Computed values

With HSE06 ΔSCF on r2SCAN+rVV10 geometries, we obtain for a C atom (in C4H12N2Sb; bonded to 3 H and N; 1.1 Å above the adsorbate-free surface's top heavy atom; one of 3 alike) of the adsorbed product of the step O-H* + Sb(NMe2)3 → O-Sb(NMe2)2* + HNMe2 on HfO2(-111) (monoclinic, hydroxylated, 2.3 terminal OH nm⁻² + 2.3 bridging OH nm⁻²) (adsorbed at a surface density of 0.76 × 10¹⁴ per cm²) (remark: not checked against measurements; the product may have lower forms; less sure, as electrons probably drifted into a level that the hole pulls down) a core-level C 1s binding-energy shift (relative to C bonded to 3 H and N in gaseous Sb(NMe2)3) of -0.09 eV. With PBEsol ΔSCF on r2SCAN+rVV10 geometries, we obtain for a C atom (bonded to H and C, and to 3 Cu of the surface; one of 2 alike) of intact adsorbed C2H2 on bare Cu(111) (coverage 1.14 per nm²) (remark: not checked against measurements) a C 1s core-level shift relative to C bonded to H and C in gas-phase C2H2 (adsorbate-free surface's work function added) of -2.74 eV. Calculations on a C atom (in C14H17Ru; bonded to C and Ru, and to 3 Ir of the surface) of reacted Ru(EtCp)2 (split into C14H17Ru (on Ir) and H (on Ir)) on clean Ir(111) (adsorbed at a surface density of 0.98 × 10¹⁴ per cm²) with r2SCAN ΔSCF on r2SCAN+rVV10 geometries (remark: not checked against measurements; other products may be lower) yield a core-level C 1s binding-energy shift (relative to C bonded to H, 2 C and Ru in gaseous Ru(EtCp)2, the higher in binding energy of 2 such, after adding the adsorbate-free surface's work function) of -0.14 eV, an initial-state part of the C 1s shift (relative to C bonded to H, 2 C and Ru in gaseous Ru(EtCp)2, the higher in binding energy of 2 such, after adding the adsorbate-free surface's work function) of 2.99 eV and a final-state (screening) part of the C 1s shift (relative to C bonded to H, 2 C and Ru in gaseous Ru(EtCp)2, the higher in binding energy of 2 such, after adding the adsorbate-free surface's work function) of -3.13 eV. With r2SCAN ΔSCF on r2SCAN+rVV10 geometries, we obtain for a C atom (bonded to 3 H and N; one of 3 alike) of intact adsorbed AlH3(NMe3) on hydroxylated (0001) surface of α-Al2O3 with a bridging OH density of 15.3 nm⁻² (adsorbed at a surface density of 0.73 × 10¹⁴ per cm²) (remark: not checked against measurements) a core-level C 1s binding-energy shift (relative to C bonded to 3 H and N in gaseous AlH3(NMe3)) of -1.26 eV, an initial-state part of the C 1s shift (relative to C bonded to 3 H and N in gaseous AlH3(NMe3)) of -0.59 eV and a final-state (screening) part of the C 1s shift (relative to C bonded to 3 H and N in gaseous AlH3(NMe3)) of -0.67 eV. Calculations on a C atom (in C6H14NSi; bonded to 3 H and Si; one of 2 alike) of the adsorbed product of the step O-H* + SiMe3(NC4H8) → O-SiMe2(NC4H8)* + CH4 on amorphous SiO2 with 4.1 OH groups/nm² (adsorbed at a surface density of 0.69 × 10¹⁴ per cm²) with PBEsol ΔSCF on r2SCAN+rVV10 geometries (remark: not checked against measurements; one small patch, and a learned potential made the glass; the surface is metastable, as it has a lower form; the product may have lower forms) yield a core-level C 1s binding-energy shift (relative to C bonded to 3 H and Si in gaseous SiMe3(NC4H8)) of 0.29 eV. Calculations on a C atom (in a molecule with no bond to the surface; bonded to 2 H, O and C) of intact adsorbed BuOH on β-Si3N4(0001) termination carrying 6.0 NH2 + 6.0 NH per nm² (adsorbed at a surface density of 0.67 × 10¹⁴ per cm²) with r2SCAN ΔSCF on r2SCAN+rVV10 geometries (remark: not checked against measurements) yield a core-level C 1s binding-energy shift (relative to C bonded to 2 H, O and C in gaseous BuOH) of -1.60 eV, an initial-state part of the C 1s shift (relative to C bonded to 2 H, O and C in gaseous BuOH) of -0.60 eV and a final-state (screening) part of the C 1s shift (relative to C bonded to 2 H, O and C in gaseous BuOH) of -1.00 eV. Calculations on a C-for-N substitution paired with a C-for-N substitution in w-AlN (charge 0, atom: C with 4 Al at 1.94 to 2.13 Å, part of the defect) with PBEsol ΔSCF on r2SCAN geometries (remark: such values missed their lab check; less sure, as charge may have moved towards the hole) yield a C 1s core-level binding energy shift relative to substitutional C on the N site in charge state -1 of 2.18 eV. With PBEsol ΔSCF on r2SCAN+rVV10 geometries, we obtain for a C atom (bonded to 2 H, N and C; one of 3 alike) of intact adsorbed NEt3 on clean W(110) (adsorbed at a surface density of 0.88 × 10¹⁴ per cm²) (remark: not checked against measurements) a core-level C 1s binding-energy shift (relative to C bonded to 2 H, N and C in gaseous NEt3, after adding the adsorbate-free surface's work function) of -0.51 eV. With PBEsol ΔSCF on r2SCAN+rVV10 geometries, we obtain for a C atom (in CO; bonded to O, and to 3 Rh of the surface) of the adsorbed product of the step Ni(CO)4 → Ni(CO)3* + CO* on bare Rh(111) (coverage 1.01 per nm²) (remark: not checked against measurements; the product may have lower forms) a C 1s BE shift (adsorbate-free surface WF added, ref. C bound to O and Ni in Ni(CO)4 gas) of -3.31 eV. With HSE06 ΔSCF on r2SCAN+rVV10 geometries, we obtain for a C atom (bonded to 3 H and In; 1.3 Å above the adsorbate-free surface's top heavy atom) of intact adsorbed InMe3 on hydroxylated m-ZrO2(-111) slab with 4.5 bridge-bonded OH per nm² of surface (adsorbed at a surface density of 0.75 × 10¹⁴ per cm²) (remark: not checked against measurements; a bond of the surface opens) a ΔEB(C 1s) relative to gas-phase TMIn (C bound to 3 H and In) of -1.29 eV. Calculations on a C atom (bonded to 1 H at 1.09 Å and 3 Si at 1.79 to 1.84 Å; bonded to the added H; 1.0 Å into the 4H-SiC from the interface) at N on C's site with added H (charge 0; 2.1 Å into the 4H-SiC from the interface) in a stack of SiO2/4H-SiC(11-20) with HSE06 ΔSCF (remark: atoms' shifts narrowly missed their lab check; one small model of the interface) yield a C 1s core-level shift (CLS) referenced to the same atom in the defect-free cell of -1.67 eV. With RPBE ΔSCF on r2SCAN+rVV10 geometries, we obtain for a C atom (bonded to 2 H, C and Si) of intact adsorbed (3-aminopropyl)triethoxysilane on Ru(0001), with a quarter layer of O in hcp hollows (2×2) (coverage 0.57 per nm²) (remark: not checked against measurements) a core-level C 1s binding-energy shift (relative to C bonded to 2 H, C and Si in gaseous APTES, after adding the adsorbate-free surface's work function) of 0.45 eV. Calculations on a C atom (bonded to O and 2 C, and to O of the surface) of intact adsorbed hexafluoroacetylacetone (enol) on clean (101)-oriented anatase-type TiO2 surface (adsorbed at a surface density of 0.86 × 10¹⁴ per cm²) with r2SCAN ΔSCF on r2SCAN+rVV10 geometries (remark: not checked against measurements; at best metastable, as a reacted form is lower) yield a C 1s binding energy shift relative to C bonded to O and 2 C in gas-phase Hhfac (heavy-atom neighbors at 1.31, 1.36 and 1.52 Å) of -0.35 eV, an initial-state part of the C 1s shift (relative to C bonded to O and 2 C in gaseous Hhfac, 1.31, 1.36 and 1.52 Å from its heavy neighbours) of 0.75 eV and a final-state (screening) part of the C 1s shift (relative to C bonded to O and 2 C in gaseous Hhfac, 1.31, 1.36 and 1.52 Å from its heavy neighbours) of -1.10 eV. Calculations on a C atom (in a molecule with no bond to the surface; bonded to 3 H and N; C-N 1.44 Å; one of 8 alike) of intact adsorbed Ta(NMe2)5 on clean NiAl(110) surface (adsorbed at a surface density of 1.08 × 10¹⁴ per cm²) with RPBE ΔSCF on r2SCAN+rVV10 geometries (remark: not checked against measurements) yield a C 1s BE shift (adsorbate-free surface WF added, ref. C bonded to 3 H and N in PDMAT gas) of -1.18 eV. With PBEsol ΔSCF on r2SCAN+rVV10 geometries, we obtain for a C atom (bonded to 3 H and Al) of intact adsorbed AlMe2(OiPr) on pristine NiSi(010) in the Pnma setting with b as the smallest lattice parameter (adsorbed at a surface density of 0.44 × 10¹⁴ per cm²) (remark: not checked against measurements; the thin slab distorts; the surface is metastable, as it has a lower form; at best metastable, as a reacted form is lower) a core-level C 1s binding-energy shift (relative to C bonded to 3 H and Al in gaseous AlMe2(OiPr), 1.95 Å from its heavy neighbour, after adding the adsorbate-free surface's work function) of -1.47 eV.